DFT results

| Crystal | Space group | System | Functional | Remark | Hole effective mass (harmonic mean over directions) [mₑ] |
|---|---|---|---|---|---|
| C4H6N6O3 | C2/c | biaxially strained by -2.4% in the (001) plane | r2SCAN+D3(BJ) | doubtful | 3.629 |